Q: What does DFT (r2SCAN) give for O substituting for F in Cs2KCuF6 (Fm-3m) (1 in 24)?
A: The cell spin magnetic moment is 9 Bohr magnetons and the largest on-site spin moment is 1.227 Bohr magnetons.

Q: What does DFT (r2SCAN) give for a Cl substitutional on O (site 4 of 6) in NbTaO5 (P2/m) (1-in-20 replacement)?
A: The cell spin magnetic moment is 1 Bohr magnetons and the largest on-site spin moment is 0.255 Bohr magnetons.

Task: estimate the DFT (PBEsol) result for a neutral Si-on-Co antisite defect in CoYSi (P4/nmm) (24-site supercell) (remark: doubtful).
Answer: cell spin magnetic moment 2.208 Bohr magnetons

Task: estimate the r2SCAN+D4 result for a S substitutional on N in orthorhombic KCN (Pmmn) (1-in-8 replacement).
Answer: cell spin magnetic moment 1 Bohr magnetons and largest on-site spin moment 0.358 Bohr magnetons

Task: estimate the DFT-LDA result for a neutral Sb vacancy in CoSb2O6 (P-31m) (27-atom cell) (remark: not the ground state; doubtful: the moment doesn't fit the electron count, so bands are partly filled on this k-mesh).
Answer: cell spin magnetic moment 10.45 Bohr magnetons and largest on-site spin moment 2.304 Bohr magnetons

Task: estimate the TASK result for an In substitutional on Sr (10-fold site) in V2Sr3O8 (R-3m) (16.7% In doping) (remark: doubtful).
Answer: cell spin magnetic moment 1 Bohr magnetons

Task: estimate the DFT (r2SCAN) result for a Cu substitutional on Ca (next to 5 Br and 1 Cl) in ordered CaBr1.5Cl0.5 (Pm) (1-in-8 replacement).
Answer: cell spin magnetic moment 0.998 Bohr magnetons and largest on-site spin moment 0.527 Bohr magnetons

Q: What does DFT (r2SCAN) give for Al substituting for Fe in Ba3FeO4 (R-3c) (1 in 4) (remark: doubtful: the moment doesn't fit the electron count, so bands are partly filled on this k-mesh)?
A: The cell spin magnetic moment is 11.22 Bohr magnetons and the largest on-site spin moment is 3.196 Bohr magnetons.

Task: estimate the DFT-LDA result for a Ru substitutional on Al in double perovskite NbAlSr2O6 (1-in-4 replacement).
Answer: cell spin magnetic moment 0.999 Bohr magnetons and largest on-site spin moment 0.725 Bohr magnetons

Q: What does DFT (r2SCAN) give for a neutral Cu self-interstitial in kaliochalcite (KH3Cu2S2O10) (36-site supercell)?
A: The cell spin magnetic moment is 3 Bohr magnetons and the largest on-site spin moment is 0.621 Bohr magnetons.

Q: What does r2SCAN+D3(BJ) give for a neutral Si vacancy in Na4BeAlSi4O12Cl (I-4) (46-atom cell)?
A: The cell spin magnetic moment is 4 Bohr magnetons and the largest on-site spin moment is 0.927 Bohr magnetons.

Task: estimate the MS0 result for a W substitutional on Al in chalcopyrite AlAgS2 (1-in-10 replacement).
Answer: cell spin magnetic moment 0.998 Bohr magnetons and largest on-site spin moment 0.644 Bohr magnetons